## MoRu3 (P63/mmc, no. 194), single platinum impurity atom
DFT-r2SCAN results
platinum heat of solution: -0.90 eV
enthalpy of solution of Pt at saturation: -0.03 eV
misfit volume of Pt: 1.2 Å³

## Mo4N3 (Imm2, no. 44), single platinum impurity atom
DFT-r2SCAN results
platinum heat of solution: 1.82 eV
enthalpy of solution of Pt at saturation: 2.52 eV
misfit volume of Pt: 2.3 Å³

## N6ScZr5 (C2/m, no. 12), single platinum impurity atom
DFT-PBEsol results
platinum heat of solution: 2.55 eV
enthalpy of solution of Pt at saturation: 3.42 eV
misfit volume of Pt: 16.7 Å³

## Hf6N8Sc (Fm-3m, no. 225), single platinum impurity atom
DFT-r2SCAN results
platinum heat of solution: 1.26 eV
enthalpy of solution of Pt at saturation: 2.00 eV
misfit volume of Pt: 8.0 Å³